First-principles data

Pd₆Ge₂As (P6̄2m, hexagonal); r2SCAN+rVV10; N(E) within ~0.2 eV of E_F: 0.181 states/eV per atom
ordered AlIn₁.₅Ga₀.₅NAs₂ (Cm, monoclinic); PET-OMAD-S (machine-learned potential); S-wave velocity of the polycrystalline material: 2.142 km/s; Θ_D (elastic): 261.6 K
YNi11Si (C2/m), neutral Y-on-Ni antisite (next to 12 Ni, 1 Si and 1 Y), 26-atom cell; HSE06; N(E) within ~0.4 eV of E_F: 0.295 states/eV per atom; spin polarization near the Fermi level: -7.13 %; M_tot per cell: 12.4 Bohr magnetons; largest atomic spin magnetic moment: 0.963 Bohr magnetons
ordered Cd₀.₁₂₅Hg₀.₁₂₅Zn₀.₇₅Se (Cm, monoclinic); AM05; calculated VBM–CBM gap: 0.65 eV
RuCrNb₂ (P4/mmm, tetragonal), (110) face, 8.7 Å film; mBEEF (remark: doubtful: it includes the strain energy of another functional's geometry); surface formation energy: 2.72 J/m2
Hf6InSb (Pm-3), Bi substituting for Sb, 1 in 4; vdW-DF2; N(E) within ~0.4 eV of E_F: 1.174 states/eV per atom
Al₈Sc₃La (Cm, monoclinic); r²SCAN; lattice parameter a: 9.431 Å; cell length b: 5.445 Å; cell parameter along the c axis: 9.502 Å
GaLiSeS (I2₁2₁2₁, orthorhombic); MGGAC; directionally averaged hole effective mass (harmonic mean): 0.653 mₑ; median optical transition energy: 7.278 eV
Tl2ReCl2Br4 (C2/m), (001) surface, 11.8 Å film; r²SCAN (remark: not the ground state); ionization energy: 6.12 eV
Al₂CuTi₃ (P2/m, monoclinic), substitutional cobalt on the copper site (Co_Cu), 1 in 4; r²SCAN; lattice parameter a: 4.832 Å; cell length b: 5.513 Å; cell parameter along the c axis: 6.861 Å; ⟨d⟩ from the doped site to its 12 NNs: 2.737 Å; relative change in volume per atom: -0.814 %
Ga₄Co₃ (R3̄m, rhombohedral); HSE06; N(E) within ~0.4 eV of E_F: 0.460 states/eV per atom
LaNdAl2O2Se4 (Cm); revM11; total magnetic moment per atom: 0.30 μB per atom
RbTlZn2Sb2 (P-3m1), (11-20) surface, 9.0 Å film; r²SCAN; mean nearest-neighbour distance: 2.833 Å; separation of the film's two opposite outermost atomic planes: 7.592 Å; shortest nearest-neighbor distance: 2.486 Å
ordered W₀.₅Mo₂.₅Al (P4̄m2, tetragonal), neutral vacant tungsten site (Va_W), 32-atom cell, from the pure elements; SevenNet-0 (machine-learned potential); E_f: 1.95 eV
K2BaThS4 (P2/m), Sb substituting for S (next to 2 Ba, 3 K and 1 Th), 1 in 16; r²SCAN (remark: doubtful); largest atomic spin magnetic moment: 0.545 Bohr magnetons
Co₂B₂O₅ (P1̄, triclinic); HSE06; calculated largest energy gap near the Fermi level: 4.467 eV; calculated HOMO-LUMO energy gap ΔE_HL: 4.467 eV; largest atomic spin magnetic moment: 2.706 Bohr magnetons
FeHfGe (I4/mmm, tetragonal), (001) face, 6.6 Å film; optB86b-vdW; N(E) within ~0.2 eV of E_F: 0.963 states/eV per atom; spin polarization near the Fermi level: 30.11 %; largest atomic spin magnetic moment: 1.762 Bohr magnetons
Ga₂Sc₅Si (Fmmm, orthorhombic), neutral native gallium interstitial (Gaᵢ), 32-atom cell, from the pure elements; PET-OMAD-S (machine-learned potential); E_f: 0.81 eV
VPt4S3Se7 (Cm), sheet, 2 layers; r2SCAN+D3(BJ) (remark: doubtful); CBM depth below vacuum: 5.22 eV
Ba2Sr2SO3 (I4/mmm); HSE06; volumetric mass density: 4.849 g/cc; mean nearest-neighbour distance: 2.628 Å; lattice parameter a: 5.808 Å; cell parameter along the c axis: 10.76 Å; average nearest-neighbor distance around O (CN = 6): 2.811 Å; average nearest-neighbor distance around S (CN = 6): 2.911 Å
WNb₃Se₈, neutral antisite tungsten on the niobium sublattice (W_Nb) (site 3 of 3) in a sheet, 36-atom cell; rev-vdW-DF2; work function Φ: 5.65 eV
PdRhBaSb₂, slab model of the (100) surface, about 9 Å thick (on the ordered crystal's own axes), with Ni for the outermost Rh; GGA-PBEsol; mean nearest-neighbour distance: 2.708 Å; height difference Δz between the highest and lowest atoms: 7.241 Å; substituent–host nearest-neighbor distance in the film: 2.473 Å
BaN3Cl (P21/m), P substituting for N (3-fold site), 1 in 18; r²SCAN; energy of substitution: 1.01 eV
Sr₂CN₂F₂ (P3̄m1, trigonal); SevenNet-l3i5+D3(BJ) (machine-learned potential); V/N: 17.0 A^3/atom